Computed values

RbV4Cl11 in Pmma
functional: r2SCAN+U+rVV10
calculated band gap: 0.00 eV

NaAg2PtBr8 in #10
functional: r2SCAN+rVV10
nearest neighbours (Pt–Br): 2.48 Å
nearest neighbours (Ag–Br): 2.66 Å
nearest neighbours (Na–Br): 2.90 Å